Simulation summary

We ran HSE06 on orthorhombic N2SnZn in Pna2_1, No. 33 and found that its calculated direct band gap is 1.36 eV.
When Sr5Ca3Si4 in Pm is calculated with LAK, the calculated direct band gap is 0.81 eV and the calculated band gap including spin-orbit coupling is 0.80 eV.
We ran HSE06 on P2Se6Sr2 in P2_1/c, No. 14 and found that its calculated direct band gap is 3.20 eV.
When the titanium vanadium oxide TiV2O7 in Pa-3, No. 205 is calculated with HSE06, the calculated direct band gap is 3.52 eV, the volumetric mass density is 2.78 g/cm^3 and the energy relative to the most stable decomposition products is -42 meV per atom.
When calcite-type InBO3 in R-3c is calculated with HSE06, the calculated direct band gap is 5.19 eV.
We ran HSEsol on zinc-blende SZn and found that its calculated direct band gap is 3.29 eV and its volumetric mass density is 4.19 g/cm^3. When it is measured, the band gap is 3.7 eV (zinc blende) and the density is 4 g/cm³ (sphalerite, 298 K).
When ordered GaSb0.5P0.5 in I-42d, No. 122 is calculated with HSE06, the calculated direct band gap is 1.71 eV.
When the copper chromium oxide Cu6CrO8 in P-1, No. 2 is calculated with HSE06, the calculated direct band gap is 1.37 eV.
When the yttrium gallium nitride YGa3N4 in Cm, No. 8 is calculated with HSE06, the calculated direct band gap is 2.81 eV.
When Ga4SnSb2Te in I-42m is calculated with HSE06, the calculated direct band gap is 0.79 eV.
When KLi2Sb in Pmmn is calculated with HSE06, the calculated direct band gap is 1.54 eV and the calculated band gap including spin-orbit coupling is 1.48 eV.
When AsSbSe2Te in R3m, No. 160 is calculated with HSE06, the calculated direct band gap is 0.72 eV and the calculated band gap including spin-orbit coupling is 0.47 eV.